Computed values

According to r2SCAN meta-GGA, Nb5Sn3Ge [P63/mcm] has a crystal density of 8.81 g cm⁻³, an energy relative to competing phases of 46 meV/atom, a cohesive energy per atom of 5.34 eV atom⁻¹ and a Fermi-level density of states of 0.61 per eV per atom.

According to r2SCAN+rVV10, Ba2Ru3ZnP4 [P4/nmm] has a formation energy of -0.85 eV atom⁻¹.

At the DFT (PBEsol) level, the Si(111) surface with 2/3 ML Br and 1/3 ML CN (remark: counted from the hydrogen-terminated face) shows a surface stress change Δτ of -0.299 N/m.

According to r2SCAN meta-GGA, the (1 1 0) face of LiPd₂Pb [Fm3̄m, #225] has a surface energy σ of 0.76 J m⁻².

According to r2SCAN, −1%-strained cubic SiC(111) with its carbon face terminated by equal fractions of CN, fluorine and phosphorus has a surface ionization potential of 9.48 eV and a χ of 7.83 eV.

At the r2SCAN+rVV10 level, CsAlS₂ [C2/c, #15] shows a calculated band gap of 4.13 eV.

According to r2SCAN, InAs doped to 10^19.38 cm⁻³ with zinc, grown at 900 °C in 10^−1 bar of hydrogen with the anion chemical potential a fraction 1 of the way from the anion-poor to the anion-rich limit, and subsequently annealed at 450 °C has a log₁₀ of the hole density in cm⁻³ of 19.38, a log₁₀ of the charge carried by compensating defects in e per cm³ of 17.58, a log₁₀ solid solubility (cm⁻³) of 20.07 and a dopant supersaturation of -0.306 eV.

At the r2SCAN meta-GGA level, ScAu₂Ga [Fm3̄m, #225] shows a crystal density of 11.93 g cm⁻³, an energy relative to competing phases of 63 meV/atom, a cohesive energy per atom of 4.06 eV atom⁻¹ and a Fermi-level density of states of 0.41 per eV per atom.

According to r2SCAN meta-GGA, Y₂MgGe₂ [P4/mbm, #127] has a formation energy of -0.88 eV atom⁻¹.

At the DFT (PBE) level, LaYRu₃Ir [P3̄m1, #164] shows a calculated band gap of 0.00 eV.

At the PBEsol level, CdTe: CdTe with 1 In and 1 P added, and 1 Cd and 2 Te removed, in charge state −2, structure ec6b93 shows a ΔE vs. initial structure of 0.61 eV.

According to DFT (PBE), the (112̄0) face of ZrMoP [P6̄2m, #189] has a surface energy σ of 2.36 J m⁻².